| Crystal | Case | Theory | Remark | Initial-state Zn 1s core-level shift (CLS) from the mean Zn binding energy in the defect-free film [eV] | Initial-state ΔBE(Zn 1s) vs. the same atom without the defect [eV] |
|---|---|---|---|---|---|
| reduced-density amorphous InGaZnO₄ (ρ = 5.24 g cm⁻³) | Zn atom (neighbours O at 1.93, 1.98 and 2.08 Å; H at 1.60 Å; nearest metal Ga at 2.94 Å; 1.6 Å from the defect) at interstitial H (charge -1; as H on metal; nearest metals Zn at 1.6 Å, Zn at 1.7 Å, Ga at 2.7 Å, Zn at 3.1 Å and In at 3.1 Å) | r²SCAN | not checked against measurements; a learned potential made the glass; usually not the lowest form at this charge; without the cell's charged background, about 0.2 eV higher per unit of positive charge; with the core hole its sign may differ | -0.09 | -0.36 |